Computed values

Calculations on a (110) slab of Cr-Zn compound CrZn4 (≈13-Å-thick layer, film plane {210} in the underlying cubic frame, outermost Zn exchanged for Cu) with r2SCAN yield a vacuum work function of 4.49 eV.
Calculations on a (11-20)-oriented surface of La-Ni-In compound LaNi2In (R-3m, #166) (d_slab = 6.6 Å) with r2SCAN yield a vacuum work function of 3.55 eV.
With LDA, we obtain for a (100)-oriented surface of Ta-Nb-V compound Ta3NbV (C2/m, #12) (d_slab = 19.8 Å) a vacuum work function of 3.62 eV.
Calculations on the (010) surface of Ba2SnGe (Amm2) (10.3 Å film) with PBEsol+D3(BJ) yield a vacuum work function of 2.71 eV.
With mBEEF, we obtain for the (010) surface of Mg5VO6 (C2/m) (9.0 Å film) a vacuum work function of 3.31 eV.
With HSE06, we obtain for a (110)-oriented surface of Au-Zn-Ga compound Au5Zn2Ga2 (C2/m, #12) (d_slab = 7.8 Å) a vacuum work function of 4.69 eV.
Calculations on a (0001)-oriented surface of Sc-Ir-Rh compound Sc4Ir2Rh (R-3m, #166) (d_slab = 14.6 Å) with optB88-vdW yield a vacuum work function of 2.35 eV.
With r2SCAN, we obtain for a (110)-oriented surface of alpha-iron (d_slab = 9.9 Å) a vacuum work function of 4.89 eV. Experiment gives it a work function of 5.05 eV (bcc, single crystal, (110) face).
With HSE06, we obtain for a (100)-oriented surface of Hf2Ge (hafnium germanide) (I4/mcm, #140) (d_slab = 6.5 Å) a vacuum work function of 2.88 eV.
With PBEsol, we obtain for Cl substituting for S in a sheet of HfZr2S3Se3 (1 in 12) (remark: doubtful) a vacuum work function of 5.04 eV.
Calculations on a (100) slab of Ta-Mo compound Ta7Mo (approximately 9 Å thick, {110} in cubic notation) with PBEsol yield a vacuum work function of 4.79 eV.
With r²SCAN+rVV10, we obtain for a (110)-oriented surface of V-Cr compound V4Cr5 (I4/mmm, #139) (d_slab = 6.1 Å) a vacuum work function of 5.01 eV.
With r²SCAN+rVV10, we obtain for a (001)-oriented surface of La2Ni3Si2 (lanthanum nickel silicide) (C2/m, #12) (d_slab = 17.8 Å) a vacuum work function of 3.75 eV.
Calculations on a (110)-oriented surface of ordered InP0.5Sb0.5 (Amm2, #38) (d_slab = 9.1 Å) with PBEsol yield a vacuum work function of 4.48 eV.
With HSE06, we obtain for the (100) surface of Sc2RuZn4 (P4/nmm) (13.4 Å film) a vacuum work function of 3.97 eV.
Calculations on a (100)-oriented surface of Mo-Pd compound MoPd3 (I4/mmm, #139) (d_slab = 5.7 Å) with r2SCAN yield a vacuum work function of 4.70 eV.
Calculations on a (100)-oriented surface of dinickel silicide (Ni2Si) (P4/nmm, #129) (d_slab = 11.9 Å) with LDA yield a vacuum work function of 4.97 eV. When Ni2Si (Pnma) is measured, the work function is 4.79 eV (polycrystal).
Calculations on a (100)-oriented surface of W-Pt-Au compound WPtAu (P4/nmm, #129) (d_slab = 5.5 Å) with TM yield a vacuum work function of 4.99 eV.
With HSE06, we obtain for a (110)-oriented surface of SrFeN2 (strontium iron nitride) (P21/c, #14) (d_slab = 8.8 Å) a vacuum work function of 2.01 eV.
Calculations on a (11-20)-oriented surface of Nb4InC2P (P-6m2, #187) (d_slab = 6.4 Å) with PBEsol yield a vacuum work function of 3.88 eV.
Calculations on a (100)-oriented surface of YScCr2O8 (yttrium scandium chromium oxide) (I-4m2, #119) (d_slab = 10.4 Å) with HSE06 (remark: doubtful: the run may have ended in a false, metastable or unconverged electronic or spin state) yield a vacuum work function of 6.16 eV.
With r²SCAN+SOC, we obtain for a (10-10)-oriented surface of MgZrSb2 (magnesium zirconium antimonide) (P-3m1, #164) (d_slab = 3.5 Å) a vacuum work function of 4.41 eV.
Calculations on a (11-20)-oriented surface of Rh-Cu compound Rh3Cu (R-3m, #166) (d_slab = 4.0 Å) with BEEF-vdW yield a vacuum work function of 4.57 eV.
With PBEsol, we obtain for a (110)-oriented surface of Zr-Au-Ag compound Zr2AuAg (P4/mmm, #123) (d_slab = 8.6 Å) a vacuum work function of 3.81 eV.
With PBEsol, we obtain for a (001)-oriented surface of rutile vanadium dioxide (P42/mnm, #136) (d_slab = 4.2 Å) a vacuum work function of 4.78 eV. In experiments on VO2 (P21/c), the work function is 4.81 eV.
With r²SCAN+rVV10, we obtain for a (10-11)-oriented surface of V-W-Mo compound V2WMo2 (R-3m, #166) (d_slab = 10.8 Å) a vacuum work function of 3.69 eV.
With r2SCAN, we obtain for the (100) surface of BaGa (I4/mmm) (11.0 Å film) a vacuum work function of 3.08 eV.
Calculations on a (001) slab of Nb-Cu compound Nb2Cu (approximately 9 Å thick, with Cr on the outermost Nb sites) with PBEsol+SOC yield a vacuum work function of 3.95 eV.
Calculations on a (001) film of Ba3Au2Ge4 (about 9 Å thick (on the ordered crystal's own axes), with Sr for the outermost Ba) with TM yield a vacuum work function of 3.61 eV.
With HSE06, we obtain for a (001)-oriented surface of Mn-Au-Sn compound MnAu2Sn6 (Immm, #71) (d_slab = 7.1 Å) (remark: doubtful) a vacuum work function of 4.60 eV.
With HISS, we obtain for a (100)-oriented surface of tetraberyllium boride (Be4B) (P4/nmm, #129) (d_slab = 5.0 Å) a vacuum work function of 4.70 eV.
Calculations on a (001)-oriented surface of bismuth tetroxide (BiO2) (C2/c, #15) (d_slab = 9.3 Å) with r²SCAN+D3(BJ) yield a vacuum work function of 6.61 eV.